Calculated properties

compound, space group, system, functional, remark, magnetic moment per atom [μ_B/atom], observed
MoO6V3, R3, -, PBE+D2, -, 0.31, -
As2BaCo2(101) slab, I4/mmm, 7.4 Å film, PW91, -, 0.00, -
C40 Si2V(0001) slab, P6_422, 12.6 Å film, BLYP, -, 0.15, -
HfO4V, P2_1, -, vdW-DF-cx, -, 0.17, -
Ni2Pd3Si3V, Amm2, -, SCAN, -, 0.25, -
bcc Fe, -, -, r²SCAN, -, 2.55, saturation moment per atom 2.217 μB
Al4Co6TaTi, Pmm2, -, PBE, -, 0.25, -
CoFe2Ni, P4/mmm, -, WC, -, 1.29, -
H2FeO2, P-3m1, "sheet, 1 layer", LDA+U, doubtful, 0.80, -
CoMn2NiP2(010) slab, P2_1/m, 6.8 Å film, PBEsol, -, 0.96, -
AsMnO3, R3m, -, PBEsol, -, 0.80, -
AlCo3Fe2, P-3m1, -, PBE, -, 1.62, -
Fe3Ni2(0001) slab, R-3m, 8.1 Å film, PBE, -, 1.96, -
A-Gd2O3(0001) slab, -, 5.8 Å film, r²SCAN, -, 2.80, -
Co2Pd3PtNi2, Amm2, -, rVV10, -, 0.81, -
Co2Mg(10-10) slab, P6_3/mmc, 12.3 Å film, r²SCAN, -, 1.07, -